Calculated properties

We ran r2SCAN ΔSCF on r2SCAN+rVV10 geometries on a C atom (in C5H5; bonded to H and 2 C, and to Ir of the surface; one of 5 alike) of reacted MgCp2 (split into C5H5Mg (on Ir) and C5H5 (on Ir)) on uncovered (111) face of iridium (θ = 0.98 nm⁻²) (remark: not checked against measurements; other products may be lower) and found that its core-level C 1s binding-energy shift (relative to C bonded to H, 2 C and Mg in gaseous MgCp2, after adding the adsorbate-free surface's work function) is -0.22 eV, its initial-state part of the C 1s shift (relative to C bonded to H, 2 C and Mg in gaseous MgCp2, after adding the adsorbate-free surface's work function) is 2.50 eV and its final-state (screening) part of the C 1s shift (relative to C bonded to H, 2 C and Mg in gaseous MgCp2, after adding the adsorbate-free surface's work function) is -2.72 eV.
We ran HSE06 ΔSCF on r2SCAN+rVV10 geometries on a C atom (in C5H7O2; bonded to H and 2 C) of reacted acetylacetone (enol) (split into C5H7O2 (on Si) and H (on Si)) on bare 2×2 adatom–rest-atom reconstructed (111) face of Si (θ = 0.65 nm⁻²) (remark: not checked against measurements; the real surface's full reconstruction is left out; other products may be lower; less sure, as electrons probably drifted into a level that the hole pulls down) and found that its BE(C 1s) − BE(C 1s of C bonded to H and 2 C in Hacac gas) is -0.25 eV.
We ran HSE06 ΔSCF on r2SCAN geometries on a nearest-neighbor C$_\text{Al}$–Ge$_\text{Al}$ pair in α-alumina (charge 0, atom: C with 3 O at 1.50 to 1.51 Å and 1 Al at 2.10 Å, part of the defect) (remark: such values missed their lab check) and found that its C 1s core-level shift with respect to C_Al in the +1 charge state is -4.59 eV.
When a C atom (in C5H15N2O3Sn; bonded to 3 H and N; one of 4 alike) of the adsorbed product of the step O-SnMe(NMe2)2* + O3 → O-Sn(NMe2)2(OOOMe)* (earlier: SnMe(NMe2)3 binds at O-H and loses NMe2 as HNMe2) on α-cristobalite SiO$_2$(101) slab with single (Q3) silanols at a coverage of 4.9 nm⁻² (θ = 0.61 nm⁻²) is calculated with PBEsol ΔSCF on r2SCAN+rVV10 geometries (remark: not checked against measurements; the product may have lower forms), the core-level C 1s binding-energy shift (relative to C bonded to 3 H and N in gaseous SnMe(NMe2)3) is 0.50 eV.
When a C atom (bonded to 3 Si at 1.77 to 1.79 Å; 2.4 Å from the defect's centre; 1.0 Å into the 4H-SiC from the interface at the Si face (0001) of 4H-SiC) at a Si vacancy with added 2 H (charge -2; 3.4 Å into the 4H-SiC from the interface at the Si face (0001) of 4H-SiC) in a stack of SiO$_2$/4H-SiC (polar faces) is calculated with r2SCAN ΔSCF on HSE06 geometries (remark: atoms' shifts narrowly missed their lab check; one small model of the interface), the C 1s core-level shift (CLS) referenced to the same atom in the defect-free cell is -2.69 eV.
We ran RPBE ΔSCF on r2SCAN+rVV10 geometries on a C atom (bonded to 3 H and Si; one of 2 alike) of intact adsorbed SiMe2(NMe2)2 on uncovered (100) face of copper (θ = 0.99 nm⁻²) (remark: not checked against measurements; the hole is probably overscreened in this small cell) and found that its vacuum-referenced C 1s binding-energy shift (work function of the adsorbate-free surface added) vs. gas-phase SiMe2(NMe2)2 (C bonded to 3 H and Si) is -0.32 eV.
We ran PBEsol ΔSCF on r2SCAN+rVV10 geometries on a C atom (in C4H13N2OTi; bonded to 3 H and N; one of 4 alike) of the adsorbed product of the step O-Ti(NMe2)3* + H2O → O-Ti(NMe2)2(OH)* + HNMe2 (earlier: Ti(NMe2)4 binds at O-H and loses NMe2 as HNMe2) on anatase TiO$_2$(001) hydroxylated to 4.7 terminal OH groups/nm² (θ = 0.78 nm⁻²) (remark: not checked against measurements; the real surface's full reconstruction is left out; the product may have lower forms) and found that its core-level C 1s binding-energy shift relative to C bonded to 3 H and N in gaseous Ti(NMe2)4, a mean over 8 such atoms is -0.01 eV.
We ran PBEsol ΔSCF on r2SCAN+rVV10 geometries on a C atom (bonded to 2 C and N) of intact adsorbed aniline on adsorbate-free β-Si$_3$N$_4$(10$\bar{1}$0) (θ = 0.76 nm⁻²) (remark: not checked against measurements; at best metastable, as a reacted form is lower; a bond of the surface opens; less sure, as electrons probably drifted into a level that the hole pulls down) and found that its ΔE$_B$(C 1s) relative to C bound to N and 2 C in aniline(g) is 1.51 eV.